Calculated properties

Er4O4S3 (Amm2) by r²SCAN => electronic permittivity by r2SCAN 5.61
Sr6YGa(BO3)6 (R-3) by r²SCAN => electronic permittivity by r2SCAN 3.06
Ag2Ga2TeSe3 (C2) by r²SCAN => electronic permittivity by r2SCAN 8.30
GaAl3As4 (I-43m) by r²SCAN => electronic permittivity by r2SCAN 8.91
GaAl2Sb3 (Cc) by r²SCAN => electronic permittivity by r2SCAN 11.46
AgHg2GaS4 (I-42m) by r²SCAN => electronic permittivity by r2SCAN 7.99
Cs2HfW3O12 (R-3m) by r²SCAN => electronic permittivity by r2SCAN 4.84
CsSbCl4 (C2/m) by r²SCAN => electronic permittivity by r2SCAN 3.48